First-principles data

- isolated slab with 6 metal-atom layers built from bulk ferroelectric Pca21 ZrO<sub>2</sub> in the (100) orientation, polar axis c, 1×2 cell, bare, 1 Ce for Zr per 51 Å² cell, dopants in the outermost cation layer: LDA on r2SCAN+rVV10 geometries (remark: not checked against measurements) solution energy per Ce, taking up fluorite CeO<sub>2</sub> and giving off monoclinic ZrO<sub>2</sub> -0.392 eV per Ce, change in vacuum-level discontinuity on dopant incorporation (surface near the dopants minus remote surface) -0.20 eV
- HfZrO4 (Pc), Pt on Hf's site, polar orthorhombic phase, Hf and Zr in alternate (001) planes, charge +1, spin 1/2, about C1 symmetry, nucleus: O with 1 Pt at 1.97 Å and 2 Zr at 2.06 to 2.22 Å, 2.91 Å from the atom with the most spin: DD-PBE0 on HSE06 geometries Fermi contact hyperfine coupling a<sub>iso</sub> of ¹⁷O -6.43 MHz, uniaxial hyperfine constant b of the oxygen-17 nucleus (A∥ = a + 2b) -6.26 MHz, ¹⁷O C<sub>Q</sub> -8.12 MHz, N↑ − N↓ in the atom's Voronoi cell 0.032 electrons
- a-HfO<sub>2</sub> surface at a coverage of 6.7 OH/nm², gain peak (mostly the antisymmetric C-H stretch of CH3 bonded to Si) in the infrared difference spectrum (after less before, reacting groups only, field normal to the surface, 20 cm-1 line width) of the step O-H* + SiMe3(NMe2) → O-SiMe3* + HNMe2, cell area 1.2 nm²: r2SCAN+rVV10 (remark: not checked against measurements; one small patch, and a learned potential made the glass; the product may have lower forms) IR intensity increase ΔI per cell, as one line of the same peak height 19 km/mol
- ScAl<sub>7</sub>N<sub>8</sub> (Cm), Mn atom occupying a Sc lattice site, ordered compound, μ<sub>i</sub> set to the pure elements: HSE06 (remark: a hybrid suits this metal reservoir poorly; not checked against measurements) defect formation energy with E<sub>F</sub> halfway between the VBM and CBM 2.69 eV, stable charge state q at midgap E<sub>F</sub> -1 e, E<sub>f</sub>(q = +2, E<sub>F</sub> = E<sub>VBM</sub>) 0.18 eV, E<sub>f</sub>(q = +1, E<sub>F</sub> = E<sub>VBM</sub>) 1.24 eV, E<sub>f</sub>(q = 0, E<sub>F</sub> = E<sub>VBM</sub>) 2.87 eV, E<sub>f</sub>(q = -1, E<sub>F</sub> = E<sub>VBM</sub>) 5.37 eV
- amorphous oxide of Ga and Zn in the atomic ratio 1:2, Zn atom (bonded to 4 O; 3.46 Å from the defect) at interstitial H (charge +1; as a hydroxyl; nearest metals Zn at 2.3 Å, Zn at 2.4 Å, Ga at 2.5 Å, Zn at 2.5 Å and Zn at 2.5 Å): HSE06 on r2SCAN geometries (remark: such values missed their lab check; a learned potential made the glass) zinc-67 quadrupolar coupling C_Q 5.7 MHz
- amorphous Ga-Zn oxide (Ga:Zn = 2:1), O atom (bonded to 2 Ga and 2 Zn; 3.76 Å from the defect) at an O vacancy (charge +2; the missing O was bonded to 3 Ga; nearest metals Ga at 1.7 Å, Ga at 1.9 Å, Ga at 2.5 Å, Ga at 3.3 Å and Zn at 3.3 Å): HSE06 on r2SCAN geometries (remark: such values missed their lab check; a learned potential made the glass; includes a lasting rearrangement of the glass) ¹⁷O quadrupole coupling C_Q (eQV_zz/h) -3.86 MHz
- anatase TiO<sub>2</sub>:Bi,F (1 Bi replacing Ti, 1 F replacing O, 16-formula-unit cell), most stable arrangement identified, P1 cell fully relaxed at 0 GPa, ideal anatase axis convention with a ≤ b: LDA (remark: not checked against measurements; functionals give different space groups; includes local shifts around the defects) average polar displacement of Ti along a 0.007 Å, average polar displacement of Ti along b 0.004 Å, mean polar off-centring of titanium along the c axis 0.029 Å
- (OH<sub>2</sub>)_Se in free-standing monolayer 2H-WSe<sub>2</sub>: r2SCAN+rVV10 (remark: such values missed their lab check) (+/2+) charge transition level above the VBM 0.04 eV, (+/2+) charge transition level below the CBM 1.66 eV, ε(+2/+1) − E<sub>vac</sub> -5.30 eV
- the reactant complex of the gas-phase insertion SiH2I2 + GeH2 → GeH2ISiH2I, singlet: ωB97X-D3(BJ) distance between the Si and I atoms whose bond is broken in the reaction 2.44 Å, silicon-iodine bond order from Mayer analysis for the bond that the reaction breaks 1.03, d(Si–Ge) for the bond formed by the reaction 3.57 Å, bond order (Mayer) of the Si–Ge bond formed on going from reactants to products 0.08, d(Ge–I) for the bond formed by the reaction 2.82 Å, bond order (Mayer) of the Ge–I bond formed on going from reactants to products 0.47
- single Cl adatom on the Zn(0001) surface: transition-state theory on r2SCAN+rVV10 (remark: this method missed its lab check on barriers; only a scale, as the barrier is under 3 kT) adatom hop rate per path along the easy diffusion direction at 25 °C 5.2e+11 s⁻¹, adatom hop rate per path along the easy diffusion direction at 100 °C 7.9e+11 s⁻¹, adatom hop rate per path along the easy diffusion direction at 250 °C 1.3e+12 s⁻¹, adatom hop rate per path along the easy diffusion direction at 400 °C 1.6e+12 s⁻¹
- clean W(110), reaction F* + H* → HF (ligand's removal by adsorbed hydrogen; following HF → F* + H*), 1.13 nm² surface cell: RPBE//r2SCAN+rVV10 (remark: not checked against measurements) forward activation energy 1.55 eV, reverse activation barrier measured from the adsorbed final state 0.13 eV, overall barrier height, largest energy difference between any state and a later, higher one, counting desorption 1.55 eV
- ZrSiO4 (I41/amd), interstitial Au: r2SCAN with HSE06 band edges (remark: a lower state may be missing; spin-orbit coupling matters here, and is left out; less sure for a partly filled d or f shell; the carriers may be the host's own; an unsure finite-size correction; the host's gap may be too narrow) (2+/3+) charge transition level above the VBM 1.17 eV, (2+/3+) charge transition level below the CBM 5.28 eV
- Cu(H<sub>3</sub>SiO<sub>4</sub>)<sub>2</sub>⁻ (aq), linear, singlet, ligand bound by 2 O, protonated at O ×6; ligand, in any protonation state: silicate: ωB97M-V/SMD//B3LYP-D4 with no outer waters ε<sub>HOMO</sub> -8.728 eV, LUMO eigenvalue (state may have diffuse character) 0.544 eV, continuum solvation free energy ΔG<sub>solv</sub> -297.4 kJ mol⁻¹, dipole moment about the center of mass 5.31 D
- the gas-phase abstraction SiCl(CH3)3 + OH → SiCl(CH2)(CH3)2 + H2O: CCSD(T)//ωB97X-D3(BJ) ΔH<sub>rxn</sub> at 298 K -70.1 kJ mol⁻¹
- Si0.5Ge0.5(100)-(2×1), with one H on each dimer atom, then modified (added O: 3.3 per nm²), recoil ejection of SiH from the surface, kick along the outward normal to the group SiH as a whole, which has 1 Si-Ge and 2 Si-O bonds to the surface and whose Si lies 1.36 Å below the highest atom, 1.22 nm² cell at 0 K, one trajectory after a recoil of 15.58 eV: r2SCAN molecular dynamics SiH kinetic energy perpendicular to the surface at 5.35 fs 13.46 eV, SiH kinetic energy perpendicular to the surface at 11.46 fs 9.44 eV, SiH kinetic energy perpendicular to the surface at 17.97 fs 6.37 eV, SiH kinetic energy perpendicular to the surface at 26.84 fs 4.11 eV, SiH kinetic energy perpendicular to the surface at 37.93 fs 2.62 eV, SiH kinetic energy perpendicular to the surface at 49.78 fs 1.86 eV
- amorphous oxide of Ga and Zn in the atomic ratio 1:1, O atom (of a hydroxyl; neighbours Ga at 1.86 Å (which has 4 O), Zn at 1.95 Å (4 O); H at 0.973 Å; 0.97 Å from the defect) at interstitial H (charge +1; as a hydroxyl; nearest metals Ga at 2.4 Å, Zn at 2.6 Å, Zn at 2.9 Å, Ga at 3.2 Å and Zn at 3.2 Å), broadened by 1 eV, energy scale aligned to the experimental peak of ZnO: r2SCAN with a full core hole (remark: not checked against measurements; a learned potential made the glass; includes a lasting rearrangement of the glass) peak absorption cross section at the oxygen K edge (1st peak out of 2) 1.60 Mb, O K-edge XANES peak height (absolute cross section, 2nd of 2 peaks) 0.44 Mb
- W/o-Hf<sub>0.5</sub>Zr<sub>0.5</sub>O<sub>2</sub>/W stack in short circuit ((001)-oriented Pca2_1 film, (110)-oriented metal), 8 cation planes, ordered alloy film, bcc W strained in-plane to the film, monodomain with abrupt interfaces, P from cubic fluorite, up-polarized (bottom to top), one interstitial O between planes 7 and 8 of cations from the bottom, density one per 79 Å², neutral cell, planes numbered from the interface P points away from: r2SCAN+rVV10 (remark: not checked against measurements) change in band position relative to the Fermi level in cation plane 7 on introducing the defect 0.15 eV, change in band position relative to the Fermi level in cation plane 8 on introducing the defect -0.17 eV
- an O vacancy with added N near the interface of monoclinic HfO2(001) on amorphous SiO2, 0.8 Å into the monoclinic HfO2 from interface 2: HSE06 (remark: one site in one model; this method missed its lab check) isotropic N-14 hyperfine coupling constant of the atom with the largest spin density, charge state 0 27.5 MHz
- Si(CH<sub>3</sub>)<sub>2</sub>(OH)–OSiH<sub>3</sub> + HF·H<sub>3</sub>O⁺ (aqueous Si–O cleavage, low-k OSG cluster model), 3 more waters included explicitly, 1 mol dm⁻³ etchant with its components already associated, proceeds directly with no adduct: ωB97M-V/C-PCM//B3LYP-D4 (remark: this method missed its lab check; the change with temperature is unreliable) log10(k<sub>Eyring</sub>/s⁻¹) per bond at 80 °C with 1 mol/L pre-associated etchant -0.4
- AlN (aluminium nitride), complex formed by a C atom occupying a N lattice site and a B atom occupying an Al lattice site, charge 0, spin 1/2, about C1 symmetry, nucleus: N with 4 Al at 1.87 to 1.90 Å, 3.04 Å from the atom with the most spin: r2SCAN on HSE06 geometries C<sub>Q</sub>(¹⁴N) 0.36 MHz, N↑ − N↓ in the atom's Voronoi cell 0.052 electrons
- slab of Pca2_1 Hf<sub>0.5</sub>Zr<sub>0.5</sub>O<sub>2</sub>(111) in contact on both sides with the (111) surface of short-circuited platinum electrodes, 10 cation layers thick, ordered alloy, fcc Pt strained to match the film, abrupt interfaces, single domain, polarization relative to cubic fluorite: PBEsol on r2SCAN+rVV10 geometries (remark: not checked against measurements; an electrode reconstructed) out-of-plane electric field E<sub>film</sub> (negative if opposed to the polarization P) -0.1 MV/cm
- the aqueous equilibrium [Au(C3H4N2)(OH)] + C3H3N2⁻ ⇌ [Au(C3H3N2)2]⁻ + H2O, ligand, in any protonation state: pyrazole: PBE0-D3(BJ)/SMD//B3LYP-D4 with 12 explicit outer waters (remark: the same calculation in ωB97M-V/SMD missed its lab check; the method's mean absolute error on like measurements is 3.3 log units) log10 of the complex formation constant at 25 °C 11.4
- the gas-phase protolysis SiH(CH3)3 + PH3 → CH3SiH(CH3)PH2 + CH4: ωB97M-V//ωB97X-D3(BJ) (remark: this method missed its lab check on activation energies) ΔH‡ (298 K, singlet path, vs. separated reactants) 279.9 kJ mol⁻¹
- amorphous oxide of In and Ga in the atomic ratio 1:2, O atom (neighbours Ga at 1.80 Å (which has 4 O), In at 2.02 Å (6 O), In at 2.22 Å (7 O)), sample 7, generated by quenching, no defect introduced, smeared by 1 eV, energy axis anchored to the peak position measured for ZnO: r2SCAN with a full core hole (remark: not checked against measurements; a learned potential made the glass) peak absorption cross section at the oxygen K edge (1st peak out of 3) 0.92 Mb, O K-edge XANES peak height (absolute cross section, 2nd of 3 peaks) 0.78 Mb, σ<sub>abs</sub> at the 3rd of 3 O K-edge peaks 0.65 Mb
- GaAs (gallium monoarsenide), complex formed by H in an interstitial position and an As vacancy, charge +2, C3v symmetry, local vibrational mode: the highest of 2, mainly a stretch of Ga-H: PBEsol at r2SCAN's lattice harmonic frequency calculated in the 64-atom host supercell with one k-point 1555 1/cm
- monoclinic diarsenic triselenide, Re atom occupying an As lattice site, site 4e (3 × Se, mean bond length 2.43 Å): r2SCAN+rVV10 nearest-neighbor Re-Se distance (charge state 0) 2.31 Å, displacement of Re from the lattice site in charge state 0 0.74 Å, nearest-neighbor Re-As distance (charge state -1) 2.41 Å, displacement of Re from the lattice site in charge state -1 0.72 Å, nearest-neighbor Re-As distance (charge state -2) 2.40 Å, displacement of Re from the lattice site in charge state -2 0.63 Å
- interstitial hydrogen in amorphous indium lanthanum oxide (In:La = 5:1), per-site values, averaged: DD-PBE0 (remark: a learned potential made the glass; not checked against measurements; some of its traps are shallow in r2SCAN, and may ionise in a larger cell) E(OH beside 2 trapped e⁻) − E(hydride) at charge -1 -0.69 eV
- am-InGaZnO<sub>4</sub>, O atom (neighbours Ga at 1.85 Å (which has 4 O), Zn at 1.99 Å (4 O), Zn at 2.00 Å (4 O), In at 2.44 Å (5 O); 1.94 Å from the defect) at an O vacancy (charge +2; the missing O was bonded to 1 In and 2 Zn; nearest metals Zn at 2.0 Å, In at 2.2 Å, Zn at 2.4 Å, Ga at 2.7 Å and Ga at 2.7 Å), broadened by 1 eV, energy scale aligned to the experimental peak of ZnO: LAK with a full core hole on r2SCAN geometries (remark: not checked against measurements; a learned potential made the glass) peak absorption cross section at the oxygen K edge (1st peak out of 2) 1.07 Mb, O K-edge XANES peak height (absolute cross section, 2nd of 2 peaks) 0.57 Mb
- zinc-blende ZnSe (F-43m), P on Se's site, in its lowest form at each charge: HSEsol (remark: not checked against measurements) P<sub>min</sub> (q = +1, E<sub>F</sub> at VBM), lowest principal value of the elastic dipole tensor P<sub>ij</sub> (P > 0 for expansion) 1.8 eV, intermediate principal double-force moment of the defect (elastic dipole, positive = expansive), charge +1, Fermi level at the top of the valence band 7.5 eV, largest elastic dipole eigenvalue at charge +1, Fermi energy at the valence-band maximum (positive if the lattice expands) 10.4 eV
- SrTiO<sub>3</sub> in non-crystalline form, reaction Ti-O + H2 → Ti-H + H-O of one molecule with one Ti-O bond, at one 1.84 Å bond picked for a low product, with the attacked Ti bonded to 5 O, and the leaving O to 1 Ti and 4 Sr at angles of 89°, 95°, 105° and 159° to the bond, before the molecule comes: r2SCAN+rVV10 (remark: a learned potential made the glass) QTAIM charge of the attacked Ti center 2.22 e, atoms-in-molecules (AIM) net charge of the leaving oxygen -1.30 e
- amorphous mixed oxide of indium, gallium and zinc in the atomic proportions 2:1:1, Zn atom (bonded to 4 O at 1.95 to 2.05 Å), quenched structure 8, no defects: r2SCAN with semicore states (remark: such values missed their lab check; a learned potential made the glass) zinc-67 quadrupolar coupling C_Q 21.8 MHz
- Mo/o-Hf<sub>0.5</sub>Zr<sub>0.5</sub>O<sub>2</sub>/Mo stack in short circuit ((001)-oriented Pca2_1 film, (110)-oriented metal), 8 cation planes thick, ordered alloy, bcc Mo strained to fit the film, abrupt single-domain model, polarization counted from cubic fluorite, with Hf in place of all the outermost cations at its top interface, polarized toward the top interface: r2SCAN+rVV10 (remark: not checked against measurements) out-of-plane electric field E<sub>film</sub> (negative if opposed to the polarization P) -0.3 MV/cm